Calculated properties

Q: What does r2SCAN give for Y₂HfS₅ (yttrium hafnium sulfide) in No. 62?
A: The static dielectric constant is 17.8.

Q: What does r²SCAN and r²SCAN+rVV10 give for CF₂Sc₂ in No. 164?
A: The static dielectric constant is 23.8.

Task: estimate the r²SCAN+U and HSE06 result for SrNiF4 in Cmc21.
Answer: static dielectric constant 9.6

Q: What does r²SCAN+rVV10 and HSE06 give for Ag₂F₈Ge in No. 12?
A: The static dielectric constant is 7.5.

Task: estimate the r²SCAN and HSE06 result for Gd₂W₂O₉ (gadolinium tungsten oxide) in No. 2.
Answer: static dielectric constant 21.2

Task: estimate the r2SCAN result for Y₃NbO₇ (yttrium niobium oxide) in No. 2.
Answer: static dielectric constant 37.6

Task: estimate the r2SCAN result for Ca₂Ti₃O₈ (calcium titanium oxide) in No. 12.
Answer: static dielectric constant 44.9

Q: What does r2SCAN give for Ga₇AlP₈ (gallium aluminum phosphide) in No. 216?
A: The static dielectric constant is 11.2.